Computed values

At the r²SCAN+rVV10 level, SnPo (P63/mmc) shows a ΔEf of -0.10 eV per atom.